First-principles data

crystal & symmetry & theory & remark & SiO$_{2}$–CO$_{2}$ mixing energy (P41212 endmembers as reference) [meV per atom] \\
\hline
C3 O8 Si1 & #5 & DFT-PBE & doubtful: it includes the strain energy of another functional's geometry & 32.85 \\